Calculated properties

Compound & Space group & Method & Result \\
\hline
CeYb(PO4)2 & C2, monoclinic & r2SCAN+U & μ_Ce 0.79 Bohr magnetons; μ_Yb -0.79 Bohr magnetons \\
TaNi7As2 & I4/mmm, tetragonal & DFT-r2SCAN & As 4p PDOS per atom integrated over occupied states 3.9; mean energy of the filled arsenic 4p states measured from the Fermi level -5.30 eV \\
Rh3PdZn4 & I4/mmm, tetragonal & DFT-r2SCAN & orbital-resolved DOS at EF for Rh 4d (eV⁻¹ per Rh atom) 0.66; orbital-resolved DOS at EF for Pd 4d (eV⁻¹ per Pd atom) 0.24; orbital-resolved DOS at EF for Zn 3d (eV⁻¹ per Zn atom) 0.013 \\
Na3SrB5O10 & P-1, triclinic & DFT-r2SCAN & B 2p PDOS per atom integrated over occupied states 1.1; band center ε_2p − E_VBM of occupied B states -4.74 eV; O 2p PDOS per atom integrated over occupied states 5.0; band center ε_2p − E_VBM of occupied O states -2.65 eV \\